monoclinic Li₂NiBr₅ (Cm), under biaxial strain of +1.6% in the (010) plane | DFT-PBEsol | mean atomic volume: 24.7 A^3/atom